Computed values

## MgO, H_i–H_i complex, charge +1, spin 1/2, about D2h symmetry, nucleus: Mg with 6 O at 2.03 to 2.14 Å, 2.03 Å from the atom with the most spin, mean of 4 alike
HSE06 hybrid DFT results
remark: this charge is never the stable one
²⁵Mg quadrupolar coupling constant CQ: -3.60 MHz
ηQ: 0.69
integrated spin magnetization in the atom's Voronoi volume: 0.005 electrons
PAW-sphere s spin population of the atom: 0.001 electrons
PAW-sphere p spin population of the atom: 0.001 electrons
integrated d spin density inside the atomic PAW sphere: 0.001 electrons